[PET-OMat-S (machine-learned potential)] MgLa3Al2 (space group P-3m1), neutral Al vacancy (site 3 of 3), 48-atom cell, from the pure elements: formation energy = 1.3 eV
[DFT (LDA)] BiInTe3 (space group #2), neutral Te vacancy (next to 1 In), 30-atom supercell, referenced to the pure elements: formation energy = 0.6 eV
[DFT-PBEsol] Ca2Pd3AuSi4 (space group #115), neutral Pd vacancy (site 3 of 3), 40-atom supercell, referenced to the pure elements: formation energy = 1.9 eV
[PET-MAD-S 1.6 (machine-learned potential)] Zr2Sn (space group #140), neutral B interstitial, zirconium-rich, 24 atoms/cell: formation energy = 0.6 eV
[r2SCAN-L] Co3Si (space group Fm-3m), neutral Si vacancy, 32-atom cell, Co-rich (remark: doubtful: it includes the strain energy of another functional's geometry): formation energy = 1.6 eV
[r2SCAN+D3(BJ)-ATM] La3InO3 (space group #12), neutral C interstitial, 28-atom supercell, referenced to the pure elements: formation energy = 1.4 eV
[DFT-PBEsol] Cd2Zn4SeTe5 (space group #1), neutral Zn vacancy (site 1 of 4), 24-atom supercell, referenced to the pure elements: formation energy = 2.1 eV
[DFT-PBEsol] NaSr4B3N6 (space group #229), neutral Na self-interstitial, 28-atom supercell, referenced to the pure elements: formation energy = 3.6 eV
[rev-vdW-DF2] La8GeTe4S3 (space group #166), neutral La vacancy (next to 3 S and 3 Te), 32-atom supercell, referenced to the pure elements (remark: doubtful: it includes the strain energy of another functional's geometry): formation energy = 2.4 eV
[DFT-HSE06] Ag4Al3 (space group R3), neutral Ag vacancy (site 1 of 2), 28-atom cell, Ag-rich (remark: doubtful: it includes the strain energy of another functional's geometry): formation energy = 0.6 eV
[PET-OMat-S (machine-learned potential)] Sn3Si3CGe5 (space group #8), neutral Ge vacancy (site 2 of 5), 36-atom supercell, referenced to the pure elements: formation energy = 2.9 eV
[WC] Ge3PO4F3 (space group #1), neutral F self-interstitial, 33-atom supercell, referenced to the pure elements (remark: doubtful: it includes the strain energy of another functional's geometry): formation energy = -1.8 eV